α-cristobalite SiO₂(101) with 4.9 single Si-OH groups per nm², reaction Zn-O-H* + HfCl4 → Zn-O-HfCl3* + HCl (next cycle's ligand exchange; following O-H* + ZnMe2 → O-ZnMe* + CH4 and then O-ZnMe* + H2O → O-Zn(OH)* + CH4; the grafted Zn is bonded to one O and one OH of the surface), slab model with a 1.63 nm² lateral cell by ωB97M-V//r²SCAN+rVV10 (remark: not checked against measurements) => E_ads before reaction (negative = bound) -2.04 eV, net reaction energy including product desorption, from separated reactants to separated products -0.43 eV, pre-desorption reaction energy, from separated reactants to adsorbed products -0.67 eV, desorption energy of the gaseous product 0.24 eV
Cl/Si(100)-(2×1) with Cl-Si-Si-Cl dimers, etch step (*Si)2(*SiCl)SiCl + CF2(g) → (*Si)(*SiCl)SiCl-CF2-*Si (CF2 inserting into the Si-Si back bond), simulation box with 1.18 nm² in-plane area by r²SCAN+rVV10 (remark: not checked against measurements) => adsorption energy E_ads before reaction (negative = exothermic) -0.11 eV, E(product) − E(separated reactants) -1.50 eV